r2SCAN ΔSCF on r2SCAN+rVV10 geometries gives a surface Hf atom (bonded to 5 O, and to F of the adsorbate; 1.7 Å below the adsorbate-free surface's top heavy atom) beside reacted HF (split into F (on Hf) and H (on O)) on bare non-crystalline HfO₂ (adsorbed at a surface density of 0.84 × 10¹⁴ per cm²) (remark: its lab check passed, but had no case like this; one small patch, and a learned potential made the glass; its calibration, in a metal, may not carry over; other products may be lower; less sure for a transition metal in a compound) a Hf 4f7/2 BE (vs. E_vac of the adsorbate-free surface, one-point calibration to experiment) of 22.10 eV.